Formula, Symmetry, Theory, Bulk modulus [GPa]
TiPd2Zn, I4/mmm, DFT (PBEsol), 179
AZTS (Ag2ZnSnS4), Pmc2_1, PET-OMat-S (machine-learned potential), 49
ordered HgSe0.5S0.5, Cm, r2SCAN meta-GGA, 53
Sc4FeTe, C2/c, SevenNet-l3i5 (machine-learned potential), 63